DFT results

## orthorhombic SiS2 (space group Ibam)
HSE06 hybrid DFT results
calculated electronic band gap: 3.9 eV

## Hg9Zn11Se16S4 (space group I-4)
r²SCAN+rVV10 results
calculated electronic band gap: 0.7 eV

## EuB2O4 (space group P21/c)
HSE06 hybrid DFT results
calculated electronic band gap: 4.0 eV

## YMoO3 (space group Pnma)
r²SCANh results
calculated electronic band gap: 2.5 eV

## uranium nickel antimonide (U$_{3}$Ni$_{3}$Sb$_{4}$) (space group I$\bar{4}$3d)
HSE06 hybrid DFT results
calculated electronic band gap: 1.1 eV
measured: band gap 0.27 eV (Y3Au3Sb4 type, polycrystal, thermal gap from exp(Eg/2kT) fit above about 230 K, resistivity and Hall effect)

## LuSc2WRu4 (space group I4/mmm)
r2SCAN meta-GGA results
calculated electronic band gap: 0.0 eV

## Ag16Cu7Rh(PO4)8 (space group P1)
HSE06 hybrid DFT results
calculated electronic band gap: 1.3 eV

## In$_{2}$VO$_{4}$(PO$_{4}$) (space group Amm2)
GW (G0W0@r²SCAN) results
calculated electronic band gap: 5.4 eV

## KBaCuSnSe$_{4}$ (space group I222)
HSE06 hybrid DFT results
calculated electronic band gap: 1.9 eV

## W2AlGeB2 (space group Amm2)
DFT (PBEsol) results
calculated electronic band gap: 0.0 eV

## Mg$_{5}$PdCd$_{4}$Si$_{10}$P$_{20}$ (space group I$\bar{4}$)
G0W0 with spin-orbit coupling results
calculated electronic band gap: 0.6 eV

## magnesium rhodium silicide (MgRh$_{2}$Si) (space group Fm$\bar{3}$m)
r²SCAN+rVV10 results
calculated electronic band gap: 0.0 eV